Calculated properties

When MoAgAsS (Pmn21) is calculated with derived from AFQMC on cohesion (with the RPA's size correction), the correlation contribution to the cohesive energy is 3.53 eV per atom. When tetragonal InGa3Sb4 (I-42m) is calculated with r2SCAN+rVV10, the net moment is 0.00 μB per atom.